DFT results

MgCdZn₃Te₅ in Imm2 was studied in PET-MAD-S 1.6 (machine-learned potential), where its volume per atom equals 30.8 Å^3/atom.
HgZn3Te4 in Pmm2 was studied in r2SCAN-L (remark: doubtful: it includes the strain energy of another functional's geometry), where its E_form equals -0.42 eV atom⁻¹.
TiNbVBi in I4/mmm ((100)-plane biaxial strain: +1%, cell clamped out of plane) was studied in DFT-r2SCAN (remark: without LO-TO splitting), where its ω_max(Γ) equals 246 cm⁻¹.
Within PET-OMAD-S (machine-learned potential), PtNiSi₄ in R3̄m (remark: without LO-TO splitting) is found to have an ω_max(Γ) of 352 cm⁻¹.
LiMgRhH6 in F-43m was studied in DFT-PBEsol, where its hole effective mass m_h* harmonically averaged over directions equals 0.564 m_0, its VRH shear modulus G equals 42.04 GPa, its aggregate Young's modulus Y (VRH) equals 102.0 GPa, its elastic tensor component C11 equals 108.9 GPa and its elastic tensor component C12 equals 34.62 GPa.
Within DFT-r2SCAN, Sr2RuH6 in Fm-3m is found to have a static relative permittivity of 9.8.
Within PET-OMat-S (machine-learned potential), Zn₂TiSe₂S₂ in Fmm2 is found to have an E_form of -0.82 eV atom⁻¹.
Mg₂ZrO₄ in C2/m was studied in DFT-r2SCAN, where its a equals 10.93 angstrom, its lattice parameter b equals 3.335 angstrom, its unit-cell parameter c equals 5.147 angstrom, its theoretical density equals 3.756 g/cm^3, its ⟨d_NN⟩ equals 1.982 angstrom and its β (conventional cell) equals 106.1 degrees.
RbAuSeS in Pmc2₁ was studied in DFT-r2SCAN, where its static relative permittivity equals 8.7.
Within DFT-r2SCAN, SrB₂PtO₆ in R3̄ (under an applied pressure of 2 GPa) is found to have an a of 4.847 angstrom, a unit-cell parameter c of 16.73 angstrom, a theoretical density of 5.859 g/cm^3, a ⟨d_NN⟩ of 1.549 angstrom, a min. Sr–1NN distance of 2.490 angstrom and a maximum first-shell bond length around strontium of 2.490 angstrom.
Within DFT-r2SCAN, Ta5Mo in P4/mmm is found to have an a of 3.256 angstrom, a unit-cell parameter c of 9.942 angstrom, a theoretical density of 15.77 g/cm^3 and a ⟨d_NN⟩ of 2.813 angstrom.
Bi2WO6 in Aea2 (at 2 GPa) was studied in DFT-r2SCAN, where its relative volume variation equals -2.615 %.